We ran B3LYP-D4/C-PCM with 12 explicit outer waters on the aqueous species TaO(C2H3O2)(OH)4²⁻ (octahedral, singlet, ligand bound by 1 carboxyl O; ligand, in any protonation state: acetate) and found that its average bond distance between Ta and the carboxyl O of the ligand is 2.282 Å, its d_avg(Ta=O) is 1.825 Å, its d_avg(Ta–OH) is 2.020 Å, its no. of H-bonds donated to outer H₂O is 1 and its number of H-bonds accepted by the solute from the outer waters is 9.